Within transition-state theory on RPBE//r2SCAN+rVV10, the reaction N2(g) → N2* (addition to dangling bonds; one N atom bonds to each site) at two neighbouring atoms of a step's edge (bare Si and bare Si) on H-covered 4H-SiC(000-1) with bilayer steps, apart from the reacting sites (in-plane supercell area 2.62 nm²) (remark: r2SCAN+rVV10 missed its lab check on barriers; a spin crossing wasn't calculated; a structure isn't fully relaxed; its electronic state is in doubt) is found to have a log10 of the rate of crossing the barrier in s⁻¹ (from the gas at 1 Torr, per free site, 1100 °C) of 2.3, a log10 of the rate of crossing the barrier in s⁻¹ (from the gas at 1 Torr, per free site, 1350 °C) of 2.6 and a log10 of the rate of crossing the barrier in s⁻¹ (from the gas at 1 Torr, per free site, 1600 °C) of 2.8.

Within transition-state theory on RPBE//r2SCAN+rVV10, the etch step (*O)3Si(CF3) + H2O(g) → (*O)2Si(CF3)(OH) + *OH (H2O breaking the Si-O back bond) on hydroxylated α-cristobalite SiO2(101) (4.9 OH/nm², single silanols) (A_cell = 1.63 nm²) (remark: r2SCAN+rVV10 missed its lab check on barriers; a higher saddle may lie on the way) is found to have a log10 of the rate of crossing the barrier in s⁻¹ (from the gas at 1 Torr, per free site, 25 °C) of -20.7, a log10 of the rate of crossing the barrier in s⁻¹ (from the gas at 1 Torr, per free site, 250 °C) of -11.0, a log10 of the rate of crossing the barrier in s⁻¹ (from the gas at 1 Torr, per free site, 600 °C) of -5.8 and a log10 of the rate constant of crossing the barrier in s⁻¹ (from the adsorbed state, 25 °C) of -12.6.

Within transition-state theory on rev-vdW-DF2//r2SCAN+rVV10, the ligand transfer F* + SiCl4 → Cl* + SiFCl3, which hands Cl to a top Ca atom (originally bonded to 7 F) on CaF2(111) (1.52 nm² cell) (remark: r2SCAN+rVV10 missed its lab check on barriers; this method's largest rise lies between other states) is found to have a log10 of the rate of crossing the barrier in s⁻¹ (from the gas at 1 Torr, per free site, 150 °C) of -1.2, a log10 of the rate of crossing the barrier in s⁻¹ (from the gas at 1 Torr, per free site, 250 °C) of -0.8, a log10 of the rate of crossing the barrier in s⁻¹ (from the gas at 1 Torr, per free site, 350 °C) of -0.4, a log10 of the rate constant of crossing the barrier in s⁻¹ (from the adsorbed state, 150 °C) of 7.8, a log10 of the rate constant of crossing the barrier in s⁻¹ (from the adsorbed state, 250 °C) of 8.7 and a log10 of the rate constant of crossing the barrier in s⁻¹ (from the adsorbed state, 350 °C) of 9.3.

The reaction SiCl4(g) + H* → SiCl3* + HCl(g) (exchange with a surface group; the two bonds swap partners) at a surface Si atom that is rebonded to a step on H-covered Si(001)-2×1 with rebonded SB steps (in-plane supercell area 4.73 nm²) was studied in transition-state theory on HSE06-D3(BJ)//r2SCAN+rVV10 (remark: not checked against measurements; a lower path may exist), where its log10 of the rate of crossing the barrier in s⁻¹ (from the gas at 1 Torr, per free site, 400 °C) equals -8.4, its log10 of the rate of crossing the barrier in s⁻¹ (from the gas at 1 Torr, per free site, 600 °C) equals -5.8, its log10 of the rate of crossing the barrier in s⁻¹ (from the gas at 1 Torr, per free site, 800 °C) equals -4.1, its log10 of the rate of crossing the barrier in s⁻¹ (from the gas at 1 Torr, per free site, 1000 °C) equals -2.9, its log10 of the rate constant of crossing the barrier in s⁻¹ (from the adsorbed state, 400 °C) equals -1.0 and its log10 of the rate constant of crossing the barrier in s⁻¹ (from the adsorbed state, 600 °C) equals 2.3.

The reaction Ge2H6(g) → GeH3* + GeH3* (dissociative adsorption; GeH3 goes to the Ge atom and GeH3 to the Si atom) at the two atoms of one dimer (bare Ge and bare Si) on 2×1-reconstructed Ge(001), otherwise H-terminated (in-plane supercell area 2.56 nm²) was studied in transition-state theory on HSE06-D3(BJ)//r2SCAN+rVV10 (remark: r2SCAN+rVV10 missed its lab check on barriers), where its log10 of the rate of crossing the barrier in s⁻¹ (from the gas at 1 Torr, per free site, 300 °C) equals 0.4, its log10 of the rate of crossing the barrier in s⁻¹ (from the gas at 1 Torr, per free site, 400 °C) equals 0.6, its log10 of the rate of crossing the barrier in s⁻¹ (from the gas at 1 Torr, per free site, 500 °C) equals 0.7, its log10 of the rate constant of crossing the barrier in s⁻¹ (from the adsorbed state, 300 °C) equals 5.2, its log10 of the rate constant of crossing the barrier in s⁻¹ (from the adsorbed state, 400 °C) equals 6.2 and its log10 of the rate constant of crossing the barrier in s⁻¹ (from the adsorbed state, 500 °C) equals 7.0.

The etch step (*N)SiF3 + HCl(g) → *NH + SiClF3(g) (HCl breaking the last Si-N back bond; once the site has reacted with 2 HF) on amorphous Si3N4 surface with 4.3 F/nm² and 4.3 NH/nm² (surface Si with pre-reaction bonds to F of 1.57, 1.57 and 1.58 Å and to N of 1.68 Å, of which the 1.68 Å one breaks, lateral cell area 1.16 nm²) was studied in transition-state theory on r2SCAN+rVV10 (remark: this method missed its lab check on barriers; its edge-sharing tetrahedra may be unusually reactive; one patch of a glass that a learned potential made; one site of one small amorphous model; the reference surface relaxed to a lower form; the surface is metastable, as it has a lower form), where its log10 of the rate of crossing the barrier in s⁻¹ (from the gas at 1 Torr, per free site, 25 °C) equals -10.3, its log10 of the rate of crossing the barrier in s⁻¹ (from the gas at 1 Torr, per free site, 250 °C) equals -5.2, its log10 of the rate of crossing the barrier in s⁻¹ (from the gas at 1 Torr, per free site, 600 °C) equals -2.4, its log10 of the rate constant of crossing the barrier in s⁻¹ (from the adsorbed state, 25 °C) equals -6.2, its log10 of the rate constant of crossing the barrier in s⁻¹ (from the adsorbed state, 250 °C) equals 1.1 and its log10 of the rate constant of crossing the barrier in s⁻¹ (from the adsorbed state, 600 °C) equals 4.9.

The reaction O-H* + GaMe3 → O-GaMe2* + CH4 (first ligand exchange) on monoclinic ZrO2(-111) ALD starting surface with 4.5 bridging hydroxyls (OH) per nm² (in-plane supercell area 1.33 nm²) was studied in transition-state theory on r2SCAN+rVV10 (remark: this method missed its lab check on barriers), where its log10 of the rate of crossing the barrier in s⁻¹ (from the gas at 1 Torr, per free site, 300 °C) equals 2.5, its log10 of the rate of crossing the barrier in s⁻¹ (from the gas at 1 Torr, per free site, 400 °C) equals 1.9, its log10 of the rate constant of crossing the barrier in s⁻¹ (from the adsorbed state, 100 °C) equals 0.8, its log10 of the rate constant of crossing the barrier in s⁻¹ (from the adsorbed state, 200 °C) equals 3.2, its log10 of the rate constant of crossing the barrier in s⁻¹ (from the adsorbed state, 300 °C) equals 4.9 and its log10 of the rate constant of crossing the barrier in s⁻¹ (from the adsorbed state, 400 °C) equals 6.0.

The reaction Si2H6(g) → SiH3* + SiH3* (dissociative adsorption) at the two atoms of one dimer (bare Si and bare Si) on H-terminated Si(001)-(2×1) apart from the reaction site, with one As atom in the nearest equivalent top-layer site not bonded to the reaction site (bare As (no H), cell area 2.36 nm²) was studied in transition-state theory on RPBE//r2SCAN+rVV10 (remark: r2SCAN+rVV10 missed its lab check on barriers), where its log10 of the rate of crossing the barrier in s⁻¹ (from the gas at 1 Torr, per free site, 400 °C) equals -3.0, its log10 of the rate of crossing the barrier in s⁻¹ (from the gas at 1 Torr, per free site, 600 °C) equals -1.8, its log10 of the rate of crossing the barrier in s⁻¹ (from the gas at 1 Torr, per free site, 800 °C) equals -1.0 and its log10 of the rate of crossing the barrier in s⁻¹ (from the gas at 1 Torr, per free site, 1000 °C) equals -0.4.

The reaction PH3(g) → PH2* + H* (dissociative adsorption) at the two atoms of one dimer (bare Ge and bare Ge) on adsorbate-free Ge(001)-(2×1) strained biaxially by +1.5% in the surface plane (in-plane supercell area 2.64 nm²) was studied in transition-state theory on rev-vdW-DF2//r2SCAN+rVV10 (remark: r2SCAN+rVV10 missed its lab check on barriers), where its log10 of the rate of crossing the barrier in s⁻¹ (from the gas at 1 Torr, per free site, 300 °C) equals 1.7, its log10 of the rate of crossing the barrier in s⁻¹ (from the gas at 1 Torr, per free site, 400 °C) equals 1.8, its log10 of the rate of crossing the barrier in s⁻¹ (from the gas at 1 Torr, per free site, 500 °C) equals 1.9, its log10 of the rate constant of crossing the barrier in s⁻¹ (from the adsorbed state, 300 °C) equals 5.6, its log10 of the rate constant of crossing the barrier in s⁻¹ (from the adsorbed state, 400 °C) equals 6.6 and its log10 of the rate constant of crossing the barrier in s⁻¹ (from the adsorbed state, 500 °C) equals 7.3.

Within transition-state theory on r2SCAN+rVV10, the ligand transfer O* + CF4 → O-CF3* + F*, which hands F to a top Al atom (originally bonded to 3 O) on clean α-Al2O3(0001) (1.37 nm² slab cell) (remark: not checked against measurements) is found to have a log10 of the rate of crossing the barrier in s⁻¹ (from the gas at 1 Torr, per free site, 150 °C) of -13.3, a log10 of the rate of crossing the barrier in s⁻¹ (from the gas at 1 Torr, per free site, 250 °C) of -10.4, a log10 of the rate of crossing the barrier in s⁻¹ (from the gas at 1 Torr, per free site, 350 °C) of -8.3, a log10 of the rate constant of crossing the barrier in s⁻¹ (from the adsorbed state, 150 °C) of -7.7, a log10 of the rate constant of crossing the barrier in s⁻¹ (from the adsorbed state, 250 °C) of -3.9 and a log10 of the rate constant of crossing the barrier in s⁻¹ (from the adsorbed state, 350 °C) of -1.2.

The reaction O-H* + HfCl4 → O-HfCl3* + HCl (first ligand exchange) on hydroxylated anatase TiO2(001), with 4.7 terminal OH per nm² (1.28 nm² cell) was studied in transition-state theory on ωB97M-V//r2SCAN+rVV10 (remark: r2SCAN+rVV10 missed its lab check on barriers; a lower path may exist), where its log10 of the rate of crossing the barrier in s⁻¹ (from the gas at 1 Torr, per free site, 400 °C) equals 4.3, its log10 of the rate constant of crossing the barrier in s⁻¹ (from the adsorbed state, 100 °C) equals 2.4, its log10 of the rate constant of crossing the barrier in s⁻¹ (from the adsorbed state, 200 °C) equals 4.6, its log10 of the rate constant of crossing the barrier in s⁻¹ (from the adsorbed state, 300 °C) equals 6.0 and its log10 of the rate constant of crossing the barrier in s⁻¹ (from the adsorbed state, 400 °C) equals 7.0.

The reaction PH3(g) → PH2* + H* (dissociative adsorption; PH2 goes to the Ga atom and H to the P atom) at two bonded surface atoms (bare Ga and bare P) on clean GaP(110) slab (A_cell = 1.25 nm²) was studied in transition-state theory on HSE06-D3(BJ)//r2SCAN+rVV10 (remark: r2SCAN+rVV10 missed its lab check on barriers), where its log10 of the rate of crossing the barrier in s⁻¹ (from the gas at 1 Torr, per free site, 400 °C) equals 0.1, its log10 of the rate of crossing the barrier in s⁻¹ (from the gas at 1 Torr, per free site, 550 °C) equals 0.6, its log10 of the rate of crossing the barrier in s⁻¹ (from the gas at 1 Torr, per free site, 700 °C) equals 1.0, its log10 of the rate constant of crossing the barrier in s⁻¹ (from the adsorbed state, 400 °C) equals 3.4, its log10 of the rate constant of crossing the barrier in s⁻¹ (from the adsorbed state, 550 °C) equals 5.1 and its log10 of the rate constant of crossing the barrier in s⁻¹ (from the adsorbed state, 700 °C) equals 6.3.